| Compound | Symmetry | Case | Method | Result |
|---|---|---|---|---|
| AgPd | P-6m2, no. 187 | (11-20) surface, 4.2 Å slab | r2SCAN | nearest-neighbor distance averaged over all atoms 2.713 Å; slab thickness between the outermost nuclei 2.796 Å; shortest nearest-neighbor distance 2.585 Å |
| AlGaTe5 | I-4 | - | PBEsol+D3(BJ) | atomic volume 28.1 A^3/atom |
| Pd3Sr2AsP2 | Immm, no. 71 | neutral Sr_{Pd} center (site 1 of 4), 32-atom cell, chemical potentials of the pure elements | PBEsol | energy of formation 1.13 eV |
| SnCdKRb | Amm2, no. 38 | - | PBEsol+D3 | ΔEf -0.19 eV/atom |